DFT results

| Compound | Symmetry | Case | Method | Remark | Formation energy E$_f$ [eV] |
|---|---|---|---|---|---|
| PtPd4Cu3 | Pmma | neutral Pd-on-Pt antisite, 32-atom cell, from the pure elements | DFT-r2SCAN | - | 0.12 |
| TaNbMoRh | F$\bar{4}$3m | neutral antisite Rh on the Nb sublattice (RhNb), 32-atom cell, from the pure elements | OFR2 | doubtful: it includes the strain energy of another functional's geometry | 0.24 |
| HfCr3Ge2 | P63/mmc | neutral C interstitial, 36-atom cell, from the pure elements | PET-OMat-S (machine-learned potential) | - | 0.25 |
| ScAuO$_3$ | Cmmm | neutral Sc vacancy (VSc), 30-atom cell, from the pure elements | r2SCAN+rVV10 | - | 13.36 |
| PdZn$_8$ | I4/mmm | neutral Zn vacancy (VZn) (next to 2 Pd and 10 Zn), 27-atom cell, Zn-rich | DFT-PBEsol | - | 0.41 |
| Ti2MoCo9 | R3m | neutral Co vacancy (site 2 of 3), 36-atom cell, from the pure elements | DFT-r2SCAN | - | -0.03 |
| In$_4$Al$_2$P$_5$Sb | P1 | neutral antisite Al on the In sublattice (AlIn) (site 4 of 4), 48-atom cell, from the pure elements | PET-OMAD-S (machine-learned potential) | - | -0.61 |
| VW$_3$Cr$_2$B$_4$ | C2 | neutral B vacancy (Vac$_\text{B}$) (site 1 of 3), 30-atom cell, from the pure elements | r2SCAN+SOC | doubtful: it includes the strain energy of another functional's geometry | 1.62 |
| InGa$_3$P$_3$Sb | Pmm2 | neutral antisite Sb on the In sublattice (SbIn), 32-atom cell, from the pure elements | DFT (LDA) | doubtful: it includes the strain energy of another functional's geometry | 1.38 |
| CaCu$_2$Sb$_2$O$_4$Se$_2$ | I4/mmm | neutral Se self-interstitial (Se$_\text{i}$), 44-atom cell, from the pure elements | N12 | doubtful: it includes the strain energy of another functional's geometry | 1.08 |
| CuHf$_2$Bi$_3$ | P$\bar{4}$m2 | neutral Bi vacancy (VBi) (5-fold site), 24-atom cell, from the pure elements | DFT-HSE06 | doubtful: it includes the strain energy of another functional's geometry | 2.49 |
| MoCoP | Pnma | neutral Co vacancy (VCo), 24-atom cell, from the pure elements | DFT-HSE06 | doubtful: it includes the strain energy of another functional's geometry | 1.22 |
| GeSi$_{12}$C$_3$ | P1 | neutral Si vacancy (VSi) (site 9 of 12), 32-atom cell, from the pure elements | MACE-MPA-0 (machine-learned potential) | - | 0.26 |
| PbSn$_2$S$_3$ | P$\bar{1}$ | neutral Sn vacancy (VSn) (site 1 of 2), 36-atom cell, from the pure elements | vdW-DF-C09 | doubtful: it includes the strain energy of another functional's geometry | 2.58 |
| ScPtGa | P$\bar{6}$m2 | neutral antisite Ga on the Pt sublattice (GaPt), 36-atom cell, from the pure elements | DFT-r2SCAN | - | 0.80 |
| Au$_2$Cu$_2$Sn$_3$Bi | P3m1 | neutral antisite Cu on the Au sublattice (CuAu) (next to 3 Bi, 2 Cu and 3 Sn), 32-atom cell, from the pure elements | AM05 | doubtful: it includes the strain energy of another functional's geometry | 0.46 |
| TiTaMo$_2$Co$_{12}$ | P$\bar{6}$m2 | neutral antisite Ta on the Mo sublattice (TaMo), 48-atom cell, from the pure elements | OFR2 | doubtful: it includes the strain energy of another functional's geometry | -0.70 |
| Sc$_2$NiIn$_8$ | P4/mmm | neutral B interstitial (B$_\text{i}$), 33-atom cell, from the pure elements | DFT-r2SCAN | - | 1.97 |
| Sr$_2$Pd$_4$GeBi$_3$ | P$\bar{4}$m2 | neutral Pd vacancy (VPd) (site 2 of 3), 30-atom cell, from the pure elements | DFT-r2SCAN | - | 0.68 |
| Ti$_2$TaMo$_6$ | C2/m | neutral Mo vacancy (VMo) (14-fold site), 27-atom cell, from the pure elements | DFT-HSE06 | doubtful: it includes the strain energy of another functional's geometry | 4.10 |
| MgZn$_5$SSe$_5$ | Pm | neutral Se vacancy (VSe) (site 3 of 5), 24-atom cell, from the pure elements | PET-OMAD-S (machine-learned potential) | - | 3.57 |
| Sr$_4$Zn$_3$Ga | Pmm2 | neutral Sr vacancy (VSr) (next to 4 Ga and 3 Zn), 32-atom cell, from the pure elements | MACE-MPA-0 (machine-learned potential) | doubtful: it relaxed to a cell whose proportions differ from the given one's by over 8% | 1.69 |
| SrMgPt$_2$Si$_2$ | P$\bar{3}$m1 | neutral Si vacancy (VSi), 54-atom cell, from the pure elements | PET-OMAD-S (machine-learned potential) | - | 1.53 |
| In$_6$P$_3$AsSb$_2$ | Pm | neutral In vacancy (VIn) (site 4 of 6), 24-atom cell, from the pure elements | GAM | doubtful: it includes the strain energy of another functional's geometry | 2.18 |